At the r²SCAN+rVV10 level, bis(cyclopentadienyl)dimethylhafnium adsorbed on a full inhibitor layer of pyridine (bound by pyridine → pyridine*; 2.5 per nm²), less one molecule per cell, on bare Ru(0001) (1.57 nm² cell) shows a closest C···Ru contact, C of the molecule to Ru of the surface of 2.21 Å, a h(Hf) of the precursor above the uppermost heavy atom of the unperturbed layer of 2.1 Å and a q_Bader of the adsorbed molecule of -0.35 e.